[DFT (PBEsol)] (111)-oriented CaTiO3/CaZrO3 perovskite superlattice, 1 and 1 cation planes in turn, stress-free (remark: not checked against measurements): total energy relative to the perovskite end members (0.5 CaTiO3 + 0.5 CaZrO3) = 61.0 meV per formula unit